We ran HSEsol on Ba2Pt2InPbGe4 (P4mm) and found that its density of electronic states g(E) within roughly 0.4 eV on either side of the Fermi level is 0.277 states/eV per atom.
We ran AM05 on a Ta_Zr center in ZrNi2Si2 (I4/mmm) (site fraction 1/5) and found that its density of electronic states g(E) within roughly 0.4 eV on either side of the Fermi level is 0.597 states/eV per atom.